At the r²SCAN+rVV10//rev-vdW-DF2 level, the dissociation of SiH₃N(C(CH₃)(NCH(CH₃)₂))(CH(CH₃)₂)* into SiH₂N(C(CH₃)(NCH(CH₃)₂))(CH(CH₃)₂)* and H* on the Si-terminated NiSi₂(111) surface (remark: not checked against measurements) shows a reaction energy relative to isolated adsorbed species, without coadsorbate interactions of -1.43 eV.

At the rev-vdW-DF2 level, the surface reaction BO(ads) → B(ads) + O(ads) on Rh(111) (remark: not checked against measurements) shows a reaction energy relative to isolated adsorbed species, without coadsorbate interactions of 1.04 eV.

According to rev-vdW-DF2//r²SCAN+rVV10, the reaction [C6H13S]* + HfCp(NMe2)3 → NMe2* + [C6H13S]Hf(C5H5)(NMe2)2 (HfCp(NMe2)3 = (cyclopentadienyl)tris(dimethylamido)hafnium) at a full inhibitor layer of hexanethiol (bound by HexSH + OH* → C6H13S* + H2O; 4.2 per nm²) on non-crystalline HfO₂ with 6.7 surface OH groups per square nanometer (1.19 nm² cell) (remark: not checked against measurements; one patch of a glass that a learned potential made; other bonds change too; the separated products may be too high) has a ΔE_r for non-interacting reactants going to non-interacting products of 1.07 eV.

At the r²SCAN+rVV10 level, the reaction MoO2Cl2 → MoO2Cl* + Cl* at a full inhibitor layer of CF3COOH (bound by CF3COOH → C2OF3* + O* + ½ H2; 3.9 per nm²), less one molecule per cell, on bare Mo(110) surface (1.54 nm² cell) (remark: not checked against measurements) shows a ΔE_rxn (separated reactants → adsorbed products) of -2.02 eV.